DFT results

crystal; symmetry; system; functional; remark; result
molybdenum diphosphide; Cmc21; substitutional ruthenium impurity at the molybdenum site, site fraction 1/12; DFT-HSE06; -; density of states within about 0.4 eV of the Fermi level 0.105 states/eV per atom
Al2PtCo2Mo3; Pm; -; DFT-HSE06; -; density of states within about 0.4 eV of the Fermi level 0.531 states/eV per atom
Cu3NiCo4; R-3m; -; DFT-PBEsol; -; "density of states within about 0.4 eV of the Fermi level 1.093 states/eV per atom; spin polarisation near the Fermi level -66.10 %; largest spin moment on one atom 1.634 μB"
Zn4PdSc; F-43m; neutral palladium on the scandium site, 24-atom supercell; r²SCAN+SOC; doubtful; density of states within about 0.4 eV of the Fermi level 0.401 states/eV per atom
Zn4Ir2Ru2Sc3Mg; Cm; -; DFT-r2SCAN; -; "density of states within about 0.4 eV of the Fermi level 0.442 states/eV per atom; energy of mixing from Mg2RuIrZn2 and Sc2RuIrZn2 in the Amm2 structure -23.51 meV/atom"
V2TiN; P4/nmm; -; DFT-r2SCAN; -; density of states within about 0.4 eV of the Fermi level 0.765 states/eV per atom
GaZn3Nb2; R-3m; substitutional scandium impurity at the niobium site, site fraction 1/8; DFT-r2SCAN; -; density of states within about 0.4 eV of the Fermi level 0.459 states/eV per atom
Cu3Au-type SnNi3; -; -; r²SCAN+SOC; -; density of states within about 0.4 eV of the Fermi level 0.775 states/eV per atom
Ir7In; Fm-3m; -; vdW-DF3-opt2; -; density of states within about 0.4 eV of the Fermi level 0.830 states/eV per atom
TiSbTe; C2/m; neutral vacant antimony site, 30-atom supercell; DFT (LDA); -; density of states within about 0.4 eV of the Fermi level 0.454 states/eV per atom
Sc5Si3; P63/mcm; substitutional copper impurity at the silicon site, site fraction 1/12; DFT-r2SCAN; -; density of states within about 0.4 eV of the Fermi level 0.683 states/eV per atom
Ag7Au4; P-6m2; substitutional cadmium impurity at the gold site (11-fold site), site fraction 1/16; DFT-r2SCAN; -; density of states within about 0.4 eV of the Fermi level 0.277 states/eV per atom
GaCo4Se8; I-4m2; substitutional tellurium impurity at the selenium site (4-fold site), site fraction 1/16; DFT-r2SCAN; -; density of states within about 0.4 eV of the Fermi level 0.502 states/eV per atom
Pd2CuAs; Fm-3m; Ni substituting for Cu, 1 in 8; DFT-HSE06; -; density of states within about 0.4 eV of the Fermi level 0.332 states/eV per atom
ordered Ta0.5Nb1.5CN; P-6m2; neutral oxygen at an interstitial site, 32-atom supercell; rev-vdW-DF2; -; density of states within about 0.4 eV of the Fermi level 0.352 states/eV per atom
Cu4Ba3P4; P-3m1; neutral boron at an interstitial site, 33-atom supercell; SOGGA; -; density of states within about 0.4 eV of the Fermi level 0.324 states/eV per atom